DFT results

rhombohedral Au2Sr8Se7 (R-3m, #166) (NM calculation) was studied in r2SCAN+rVV10, where its density ρ equals 5.38 g/cm3 and its crystal binding energy relative to isolated atoms equals 4.53 eV/atom.
GeSi11C12 (P31m) was studied in r2SCAN+rVV10, where its density ρ equals 3.49 g/cm3, its energy above the lowest-energy combination of other phases equals 31 meV per atom and its crystal binding energy relative to isolated atoms equals 6.50 eV/atom.
trigonal Mo5FeY18O36 (P-3, #147) was studied in r2SCAN+U, where its ΔH_f equals -3.45 eV/atom.
Within r2SCAN+rVV10, monoclinic TcCd8Hg3Te8Se4 (Cm, #8) is found to have a density ρ of 6.26 g/cm3, an energy above the lowest-energy combination of other phases of 124 meV per atom and a crystal binding energy relative to isolated atoms of 2.44 eV/atom.
The (11-20) surface of NiPd3AlSi3 (R3) (no spin) was studied in r2SCAN, where its specific surface energy equals 0.90 J/m².
CuAlGeSiP4 (I-4) was studied in HSE06 with spin-orbit coupling, where its difference between the direct and fundamental band gaps (HSE06+SOC) equals 0.23 eV and its HSE06 band gap reduction due to spin-orbit coupling equals 0.01 eV.
A (1 0 2) slab of tetragonal MgLi2O2 (P42/nmc, #137) was studied in r2SCAN, where its r²SCAN adsorption energy E_ads of molecularly adsorbed H2 equals -0.08 eV.
Within r2SCAN, CsNbTeO6 (P4122) is found to have a computed E_gap of 2.68 eV.
Within r2SCAN, cubic Ni2MgSb (Fm-3m, #225) is found to have a net spin moment of 0.00 μB per atom.
pyrite-type nickel diphosphide was studied in LDA, where its net spin moment equals 0.00 μB per atom.
Within r2SCAN, a (1 1 1) slab of cubic Ag7Pd (Fm-3m, #225) (remark: on the PdAg3 side of (111), next to Pd) is found to have an E_a(H2(g) dissociative adsorption, r2SCAN) of 0.04 eV, a dissociation barrier of adsorbed H2 (r2SCAN) of 0.27 eV and a r2SCAN saddle-point energy for H2 dissociation of 0.04 eV.
monoclinic Sc15GdBa16O40 (Pm, #6) was studied in r2SCAN (remark: the magnetic order is undecided), where its net spin moment equals 0.10 μB per atom.